DFT results

We ran DFT (LDA) on C₅PbSi₅Sn (#156) (at 1 GPa) and found that its average volume per atom is 13.0 A^3/atom. We ran GW (G0W0@LDA) on MgCd2Te3 (P3m1) and found that its calculated smallest direct gap is 1.804 eV. We ran DFT-PBE on RuIrSi4 (R-3m) (+0.5% biaxial strain in the (0001) plane) and found that its average volume per atom is 15.5 A^3/atom. We ran HSE06@PBE on BInN₂ (#160) and found that its calculated smallest direct gap is 1.919 eV.